* bare Pt(111), surface Pt atom (bonded to 12 Pt; 2.3 Å below the surface's top heavy atom; one of 16 alike): r²SCAN+rVV10 minimum Pt–Pt bond length 2.76 angstrom, maximum Pt–Pt bond length 2.79 angstrom